With LAK on r²SCAN geometries, we obtain for an O atom (bonded to 2 Ga and 1 Zn at 1.83 to 1.94 Å) in low-density a-InGaZnO4 (ρ = 5.24 g/cm³) (quenched sample no. 6, free of defects) (remark: such values missed their lab check; a learned potential made the glass) a C_Q(¹⁷O) of 4.91 MHz.